Crystal	System	Theory	Remark	Result
a-In-Ga-O (cation ratio In:Ga = 1:1)	O atom (neighbours Ga at 1.82 Å (which has 4 O), Ga at 2.05 Å (5 O), In at 2.19 Å (5 O); 2.48 Å from the defect) at an O vacancy holding one H (charge -1; as H on metal; the missing O was bonded to 1 In and 2 Ga; nearest metals In at 1.5 Å, Ga at 1.7 Å, Ga at 2.7 Å, Ga at 3.5 Å and In at 3.7 Å)	HSE06 on r²SCAN geometries	such values missed their lab check; a learned potential made the glass; metals trap two of the electrons, and in HSE06 such forms are almost never as stable as charge +1	¹⁷O quadrupolar coupling constant C_Q 5.97 MHz; EFG asymmetry parameter η 0.09
a-Ga-Zn-O (cation ratio Ga:Zn = 1:5)	O atom (bonded to 1 Ga and 2 Zn at 1.85 to 1.91 Å), defect-free, quenched sample 2	r²SCAN with semicore states	such values missed their lab check; a learned potential made the glass	¹⁷O quadrupolar coupling constant C_Q 5.15 MHz
amorphous phase of In-Ga-Zn-O with 1:1:4 cation stoichiometry	O atom (bonded to 1 Ga and 3 Zn; 3.03 Å from the defect) at an O vacancy (charge +2; the missing O was bonded to 2 In, 1 Ga and 1 Zn; nearest metals In at 1.9 Å, Zn at 2.0 Å, Ga at 2.4 Å, In at 2.6 Å and Zn at 3.2 Å)	LAK on r²SCAN geometries	such values missed their lab check; a learned potential made the glass; the sign means little, as η is near 1	¹⁷O quadrupolar coupling constant C_Q 2.55 MHz
amorphous In$_2$O$_3$	O atom (bonded to 4 In; 3.30 Å from the defect) at interstitial H (charge +1; as a hydroxyl; nearest metals In at 2.6 Å, In at 2.7 Å, In at 2.8 Å, In at 2.9 Å and In at 3.1 Å)	LAK on r²SCAN geometries	such values missed their lab check; a learned potential made the glass	¹⁷O quadrupolar coupling constant C_Q -1.95 MHz
amorphous Ga2O3	O atom (bonded to 3 Ga; to 4 Ga without the defect; 3.76 Å from the defect) at an O vacancy (charge 0; the missing O was bonded to 3 Ga; nearest metals Ga at 1.7 Å, Ga at 1.9 Å, Ga at 3.1 Å, Ga at 3.2 Å and Ga at 3.7 Å)	HSE06 on r²SCAN geometries	such values missed their lab check; a learned potential made the glass; includes a lasting rearrangement of the glass	¹⁷O quadrupolar coupling constant C_Q 3.90 MHz
a-Ga-Zn-O (cation ratio Ga:Zn = 5:1)	O atom (neighbours Ga at 1.82 Å (which has 4 O), Ga at 1.87 Å (4 O), Zn at 1.93 Å (4 O); 3.18 Å from the defect) at an O vacancy holding two H (charge 0; as two H on metals; the missing O was bonded to 3 Ga; nearest metals Ga at 1.6 Å, Ga at 2.0 Å, Ga at 2.1 Å, Ga at 3.5 Å and Ga at 3.5 Å)	HSE06 on r²SCAN geometries	such values missed their lab check; a learned potential made the glass	¹⁷O quadrupolar coupling constant C_Q 6.10 MHz; EFG asymmetry parameter η 0.33
amorphous InGaZnO$_4$ quenched at 270 K/ps	O atom (bonded to 3 In and 1 Zn; 2.72 Å from the defect) at an O vacancy holding one H (charge +1; as H on metal; the missing O was bonded to 2 In and 2 Zn; nearest metals Zn at 2.0 Å, Zn at 2.0 Å, In at 2.1 Å, Zn at 3.2 Å and Ga at 3.3 Å)	HSE06 on r²SCAN geometries	such values missed their lab check; a learned potential made the glass; includes a lasting rearrangement of the glass	¹⁷O quadrupolar coupling constant C_Q -3.34 MHz
amorphous phase of In-Ga-Zn-O with 3:1:2 cation stoichiometry	O atom (bonded to 2 In and 1 Zn; 3.15 Å from the defect) at an O vacancy (charge +2; the missing O was bonded to 1 In, 1 Ga and 2 Zn; nearest metals Zn at 2.3 Å, In at 2.7 Å, Zn at 2.7 Å, Ga at 2.9 Å and Ga at 3.3 Å)	HSE06 on r²SCAN geometries	such values missed their lab check; a learned potential made the glass	¹⁷O quadrupolar coupling constant C_Q 4.76 MHz
amorphous phase of In-Ga-Zn-O with 1:3:6 cation stoichiometry	O atom (bonded to 1 Ga and 2 Zn; 3.03 Å from the defect) at an O vacancy holding one H (charge +1; as H on metal; the missing O was bonded to 1 Ga and 3 Zn; nearest metals Zn at 1.7 Å, Zn at 1.9 Å, Zn at 2.2 Å, Ga at 2.9 Å and Zn at 2.9 Å)	LAK on r²SCAN geometries	such values missed their lab check; a learned potential made the glass	¹⁷O quadrupolar coupling constant C_Q 5.23 MHz
a-In-Zn-O (cation ratio In:Zn = 1:3)	O atom (bonded to 4 Zn; 3.29 Å from the defect) at an O vacancy (charge +2; the missing O was bonded to 4 Zn; nearest metals Zn at 2.4 Å, Zn at 2.5 Å, Zn at 2.5 Å, Zn at 2.6 Å and Zn at 2.8 Å)	r2SCAN meta-GGA	such values missed their lab check; a learned potential made the glass; the sign means little, as η is near 1	¹⁷O quadrupolar coupling constant C_Q 2.07 MHz; EFG asymmetry parameter η 0.93
a-In-Zn-O (cation ratio In:Zn = 1:2)	O atom (bonded to 3 In and 1 Zn; 3.25 Å from the defect) at an O vacancy (charge +2; the missing O was bonded to 3 In and 1 Zn; nearest metals In at 2.3 Å, Zn at 2.5 Å, In at 2.7 Å, In at 3.2 Å and In at 3.3 Å)	LAK on r²SCAN geometries	such values missed their lab check; a learned potential made the glass	¹⁷O quadrupolar coupling constant C_Q -1.39 MHz
amorphous phase of In-Ga-Zn-O with 2:1:1 cation stoichiometry	O atom (bonded to 1 Ga and 2 Zn at 1.82 to 1.89 Å), defect-free, quenched sample 2	r²SCAN with semicore states	such values missed their lab check; a learned potential made the glass	¹⁷O quadrupolar coupling constant C_Q 5.33 MHz
amorphous Ga-Zn oxide (Ga:Zn = 1:1)	O atom (bonded to 2 Ga and 1 Zn; 3.89 Å from the defect) at interstitial H (charge -1; as a hydroxyl; nearest metals Ga at 2.5 Å, Ga at 2.5 Å, Zn at 2.5 Å, Zn at 2.6 Å and Zn at 2.8 Å)	HSE06 on r²SCAN geometries	such values missed their lab check; a learned potential made the glass; metals trap two of the electrons, and in HSE06 such forms are almost never as stable as charge +1; the sign means little, as η is near 1	¹⁷O quadrupolar coupling constant C_Q 5.19 MHz
amorphous In-Ga-Zn oxide (In:Ga:Zn = 1:2:1)	O atom (bonded to 2 Ga and 1 Zn; 2.58 Å from the defect) at interstitial H (charge +1; as a hydroxyl; nearest metals Zn at 2.5 Å, Zn at 2.5 Å, Zn at 2.5 Å, Ga at 3.2 Å and Ga at 3.2 Å)	LAK on r²SCAN geometries	such values missed their lab check; a learned potential made the glass	¹⁷O quadrupolar coupling constant C_Q 4.58 MHz
amorphous Ga-Zn oxide (Ga:Zn = 2:1)	O atom (bonded to 2 Ga and 1 Zn; 2.90 Å from the defect) at an O vacancy holding one H (charge -1; as H on metal; the missing O was bonded to 3 Ga; nearest metals Ga at 1.8 Å, Ga at 2.4 Å, Ga at 2.5 Å, Ga at 2.6 Å and Zn at 3.0 Å)	LAK on r²SCAN geometries	such values missed their lab check; a learned potential made the glass; metals trap two of the electrons, and in HSE06 such forms are almost never as stable as charge +1	¹⁷O quadrupolar coupling constant C_Q -4.76 MHz
amorphous In-Ga-Zn oxide (In:Ga:Zn = 4:2:3)	O atom (bonded to 1 In, 1 Ga and 1 Zn; 3.52 Å from the defect) at interstitial H (charge -1; as a hydroxyl; nearest metals Zn at 2.3 Å, Zn at 2.5 Å, Zn at 2.7 Å, In at 2.7 Å and In at 2.8 Å)	r2SCAN meta-GGA	such values missed their lab check; a learned potential made the glass; it may ionize in a larger cell; metals trap two of the electrons, and in HSE06 such forms are almost never as stable as charge +1	¹⁷O quadrupolar coupling constant C_Q 5.22 MHz; EFG asymmetry parameter η 0.64
amorphous In-Ga-Zn oxide (In:Ga:Zn = 4:1:1)	O atom (bonded to 4 In at 2.16 to 2.45 Å), defect-free, quenched sample 3	r²SCAN with semicore states	such values missed their lab check; a learned potential made the glass	¹⁷O quadrupolar coupling constant C_Q 1.48 MHz
amorphous phase of In-Ga-Zn-O with 3:1:1 cation stoichiometry	O atom (bonded to 2 In, 1 Ga and 1 Zn; 3.16 Å from the defect) at interstitial H (charge -1; as a hydroxyl; nearest metals Zn at 2.3 Å, Zn at 2.4 Å, Ga at 2.5 Å, Ga at 2.6 Å and In at 2.6 Å)	HSE06 on r²SCAN geometries	such values missed their lab check; a learned potential made the glass; it may ionize in a larger cell; metals trap two of the electrons, and in HSE06 such forms are almost never as stable as charge +1	¹⁷O quadrupolar coupling constant C_Q -2.22 MHz
amorphous phase of In-Ga-Zn-O with 1:3:2 cation stoichiometry	O atom (bonded to 2 Ga and 1 Zn; 3.16 Å from the defect) at an O vacancy (charge +2; the missing O was bonded to 3 Ga; nearest metals Ga at 2.3 Å, Ga at 2.6 Å, Ga at 2.8 Å, Ga at 2.8 Å and Zn at 2.9 Å)	r2SCAN meta-GGA	such values missed their lab check; a learned potential made the glass	¹⁷O quadrupolar coupling constant C_Q 5.94 MHz; EFG asymmetry parameter η 0.49
a-In-Zn-O (cation ratio In:Zn = 2:1)	O atom (bonded to 2 In and 2 Zn at 1.96 to 2.20 Å), defect-free, quenched sample 1	HSE06 on r²SCAN geometries	such values missed their lab check; a learned potential made the glass	¹⁷O quadrupolar coupling constant C_Q -0.79 MHz
a-In-Zn-O (cation ratio In:Zn = 5:1)	O atom (bonded to 2 In and 2 Zn; to 3 In and 1 Zn without the defect; 2.93 Å from the defect) at an O vacancy holding two H (charge 0; as two H on metals; the missing O was bonded to 4 In and 1 Zn; nearest metals Zn at 1.7 Å, In at 2.4 Å, In at 2.6 Å, In at 2.7 Å and In at 2.7 Å)	LAK on r²SCAN geometries	such values missed their lab check; a learned potential made the glass	¹⁷O quadrupolar coupling constant C_Q -1.83 MHz
amorphous phase of In-Ga-Zn-O with 2:1:2 cation stoichiometry	O atom (bonded to 3 In; 3.99 Å from the defect) at an O vacancy holding one H (charge +1; as H on metal; the missing O was bonded to 3 In and 1 Ga; nearest metals Ga at 1.9 Å, In at 2.2 Å, In at 2.4 Å, In at 2.5 Å and Ga at 3.4 Å)	r2SCAN meta-GGA	such values missed their lab check; a learned potential made the glass	¹⁷O quadrupolar coupling constant C_Q 6.46 MHz; EFG asymmetry parameter η 0.06
amorphous phase of In-Ga-Zn-O with 2:2:1 cation stoichiometry	O atom (of a hydroxyl; neighbours Zn at 2.08 Å (which has 4 O), Zn at 2.08 Å (5 O), In at 2.18 Å (5 O); H at 0.988 Å; 0.99 Å from the defect) at interstitial H (charge +1; as a hydroxyl; nearest metals Zn at 2.5 Å, Zn at 2.6 Å, Ga at 2.7 Å, In at 2.7 Å and In at 2.9 Å)	HSE06 on r²SCAN geometries	such values missed their lab check; a learned potential made the glass	¹⁷O quadrupolar coupling constant C_Q -5.12 MHz; EFG asymmetry parameter η 0.79
amorphous phase of In-Ga-Zn-O with 5:1:6 cation stoichiometry	O atom (neighbours In at 2.11 Å (which has 5 O), In at 2.24 Å (6 O), In at 2.25 Å (5 O), In at 2.26 Å (5 O); 3.46 Å from the defect) at interstitial H (charge -1; as H on metal; nearest metals In at 1.9 Å, In at 2.0 Å, In at 2.2 Å, Zn at 2.9 Å and In at 3.5 Å)	LAK on r²SCAN geometries	such values missed their lab check; a learned potential made the glass; usually not the lowest form at this charge; includes a lasting rearrangement of the glass	¹⁷O quadrupolar coupling constant C_Q -2.02 MHz; EFG asymmetry parameter η 0.85
amorphous In-Ga-Zn oxide (In:Ga:Zn = 2:1:3)	O atom (bonded to 2 In and 1 Zn at 1.96 to 2.21 Å), defect-free, quenched sample 1	HSE06 on r²SCAN geometries	such values missed their lab check; a learned potential made the glass	¹⁷O quadrupolar coupling constant C_Q 5.26 MHz
amorphous phase of In-Ga-Zn-O with 5:1:3 cation stoichiometry	O atom (bonded to 3 In and 1 Zn; 3.62 Å from the defect) at interstitial H (charge +1; as a hydroxyl; nearest metals Zn at 2.4 Å, In at 2.7 Å, In at 2.9 Å, In at 2.9 Å and In at 2.9 Å)	r2SCAN meta-GGA	such values missed their lab check; a learned potential made the glass; includes a lasting rearrangement of the glass	¹⁷O quadrupolar coupling constant C_Q 2.81 MHz; EFG asymmetry parameter η 0.63
a-In-Zn-O (cation ratio In:Zn = 1:1)	O atom (bonded to 3 In and 1 Zn; 2.95 Å from the defect) at an O vacancy holding two H (charge +2; as one H on metal and a hydroxyl; the missing O was bonded to 4 In; nearest metals In at 2.0 Å, In at 2.1 Å, In at 2.4 Å, In at 2.6 Å and In at 3.5 Å)	r2SCAN meta-GGA	such values missed their lab check; a learned potential made the glass	¹⁷O quadrupolar coupling constant C_Q 1.12 MHz; EFG asymmetry parameter η 0.77
amorphous In-Ga-Zn oxide (In:Ga:Zn = 1:4:1)	O atom (bonded to 1 In and 3 Ga; to 1 In and 2 Ga without the defect; 3.31 Å from the defect) at interstitial H (charge -1; as H on metal; nearest metals Ga at 1.6 Å, Ga at 2.9 Å, Ga at 3.1 Å, In at 3.2 Å and In at 3.2 Å)	HSE06 on r²SCAN geometries	such values missed their lab check; a learned potential made the glass; usually not the lowest form at this charge; includes a lasting rearrangement of the glass	¹⁷O quadrupolar coupling constant C_Q 2.88 MHz